Simulation summary

0.25 ML O(hcp)/Ru(0001)-(2×2), O atom (in ClMoO2; bonded to Mo) of the adsorbed product of the step MoO2Cl2 → MoO2Cl* + Cl*, coverage = 0.99/nm2 by r2SCAN ΔSCF on r2SCAN+rVV10 geometries (remark: not checked against measurements; the product may have lower forms) => O 1s core-level shift (CLS) from O bound to Mo in gas-phase MoO2Cl2 after conversion to the vacuum scale by adding the adsorbate-free surface's work function -3.53 eV, O 1s XPS shift due to initial-state effects, relative to Mo-bound O in MoO2Cl2 vapor, after adding the work function of the surface without adsorbate -0.68 eV, O 1s final-state shift (screening part only) vs. Mo-bonded O in MoO2Cl2(g), after adding the adsorbate-free surface work function -2.85 eV
Pca2₁ Hf0.5Zr0.5O2 with Ge on 6.25% and Ti on 6.25% of the cation sites, zero external stress, one Hf14Zr14Ge2Ti2O64 SQS supercell, one domain, index 1 for the long axis and 3 for the polar axis, pointing along P relative to fluorite by PBEsol (remark: not checked against measurements) => elastic constant C11 275 GPa, elastic constant C22 363 GPa, elastic constant C33 368 GPa, elastic constant C23 124 GPa, elastic constant C13 82 GPa, elastic constant C12 106 GPa
bare W(110), HfCl4 adsorbed on a full inhibitor layer of benzotriazole (bound by benzotriazole → C6H5N3*; 2.0 per nm²), less one molecule per cell,, 1.48 nm² cell by transition-state theory on r2SCAN+rVV10 (remark: not checked against measurements; with estimated vibrations) => activation energy of non-dissociative desorption at 250 °C (Arrhenius) 3.17 eV, log10 of the attempt frequency for molecular desorption in s⁻¹ at 250 °C 18.3, log10 k_des (k_des in s⁻¹) for desorption of the intact molecule at 150 °C -19.4, log10 k_des (k_des in s⁻¹) for desorption of the intact molecule at 250 °C -12.2, log10 k_des (k_des in s⁻¹) for desorption of the intact molecule at 350 °C -7.3
the 180° domain wall on (100) in tetragonal BaTiO3, at -3% biaxial strain across the polar axis by HSE06 on r2SCAN+rVV10 geometries (remark: not checked against measurements; may not be converged with the cell's length) => Peierls energy barrier for one-step translation of the whole domain wall 204.9 mJ/m²
second transition state in the aqueous cleavage of the Si-O bond of Si(OH)3-OZr(OH)3 (a cluster model of a silicate of Zr) by HF, 3 further explicit waters, etchant at 1 mol/L, associative path; at this point: Si-O breaks by B3LYP-D4/C-PCM => distance between the central Si and the leaving O 2.237 Å, imag. freq. (abs. value) 164 cm^-1
α-Al2O3 in R-3c, #167, interstitial Ru atom (Ru_i), charge state -2 by r2SCAN => Bader charge on a single O atom at 3.1 Å from the defect centre, the higher of 2 distinct values there -1.62 e, Bader charge of one Al atom 3.6 Å from the defect center 2.50 e
amorphous HfO2 surface with an OH density of 6.7 nm⁻², pivalic acid adsorbed, 1.19 nm² surface unit cell, gas-phase pressure of 10 Pa by transition-state theory on optB88-vdW//r2SCAN+rVV10 (remark: not checked against measurements; one patch of a glass that a learned potential made) => base-10 logarithm of the equilibrium fractional coverage of the intact adsorbate at 250 °C, without reactions -0.1
decomposition of adsorbed RhO(acac) to adsorbed Rh(acac) and an adsorbed O atom on Rh(111), acac: acetylacetonate by rev-vdW-DF2 (remark: this method puts whole depositions too far uphill) => energy of reaction with all species adsorbed separately 0.29 eV
amorphous In-Ga-Zn oxide (In:Ga:Zn = 4:1:1), O atom (bonded to 4 In; 3.20 Å from the defect) at an O vacancy holding one H (charge -1; as H on metal; the missing O was bonded to 3 In and 1 Zn; nearest metals Zn at 1.6 Å, In at 2.1 Å, In at 2.2 Å, In at 3.6 Å and In at 3.7 Å) by HSE06 on r2SCAN geometries (remark: such values missed their lab check; a learned potential made the glass; it may ionize in a larger cell; metals trap two of the electrons, and in HSE06 such forms are almost never as stable as charge +1; includes a lasting rearrangement of the glass) => ¹⁷O quadrupolar coupling constant C_Q -2.89 MHz
AlN(0001), with NH2 on three in four of the top Al atoms and NH3 on the rest, (1,3-cyclohexadiene)(p-cymene)ruthenium adsorbed, 1.00 nm² cell by r2SCAN+rVV10 (remark: crowded by its periodic images; the polar slab has an unscreened field) => change in the cell's dipole moment on adsorption (positive if its positive end points outward) -0.01 e Å, shift in the adsorption energy due to zero-point vibrations 0.00 eV, entropy change upon adsorption within the harmonic approximation, T = 250 °C, p = 1 bar -191 J/(mol K)
amorphous-phase ZrO2, one He atom by transition-state theory on r2SCAN on r2SCAN+rVV10 geometries (remark: not checked against measurements; a learned potential made the glass; uncertain by an order of magnitude or more; a real film may be far more permeable) => common logarithm of the infinite-dilution permeability in mol m⁻¹ s⁻¹ Pa⁻¹ at T = 25 °C (median of 5 supercells) -48.2, common logarithm of the infinite-dilution permeability in mol m⁻¹ s⁻¹ Pa⁻¹ at T = 200 °C (median of 5 supercells) -35.3, common logarithm of the infinite-dilution permeability in mol m⁻¹ s⁻¹ Pa⁻¹ at T = 400 °C (median of 5 supercells) -28.8
Ta4N3 in I4/mmm, Ru migration by the vacancy mechanism, an ordered alloy, on Ta's site, paired with a vacancy of Ta, rich limits set by the pure elements or spontaneous vacancies, ignoring other compounds by optB86b-vdW on r2SCAN geometries (remark: the same calculation in r2SCAN missed its lab check; diffusion in real samples may be far faster) => Q with thermal equilibrium vacancies (Ta-rich limit) 4.29 eV, Q with thermal equilibrium vacancies (N-rich limit) 3.49 eV